At the LDA on r²SCAN+rVV10 geometries level, a freestanding (10-10)-oriented film of wurtzite GaN (P63mc, 6 cation layers thick) (2×1 cell, bare, 1 Sc_Ga per 33 Å² cell, dopants in the outermost cation layer) (remark: the same calculation in r2SCAN+rVV10 missed its lab check) shows a Sc segregation energy relative to the central layer of the film, negative for favorable segregation of -0.325 eV per Sc.

According to one-shot HSE06 on r²SCAN+rVV10 orbitals and geometries, a free-standing (0001) film of 6 cation layers cut from hexagonal (P-3m1) La2O3 (indexed on a 3.9 × 3.9 × 6.1 Å cell, 2×2 cell, bare, doped with 1 Sc for La per 53 Å² cell, dopants in the outermost cation layer) (remark: the same calculation in r2SCAN+rVV10 missed its lab check; includes a lasting rearrangement of the host) has a Sc segregation energy relative to the central layer of the film, negative for favorable segregation of -0.288 eV per Sc.